First-principles data

crystal, case, functional, remark, initial-state O 1s core-level binding energy shift relative to the O average in the defect-free film [eV], defect-induced initial-state shift in the O 1s binding energy of the same atom [eV]
low-density amorphous InGaZnO4 (4.75 g/cm³), "O atom (bonded to 2 In and 2 Zn; 3.20 Å from the defect) at interstitial H (charge -1; as a hydroxyl; nearest metals Zn at 2.5 Å, In at 2.6 Å, Zn at 2.6 Å, In at 3.0 Å and Zn at 3.0 Å)", r2SCAN meta-GGA, "not checked against measurements; a learned potential made the glass; it may ionize in a larger cell; metals trap two of the electrons, and in HSE06 such forms are almost never as stable as charge +1; without the cell's charged background, about 0.2 eV higher per unit of positive charge; with the core hole its sign may differ", 0.24, 0.40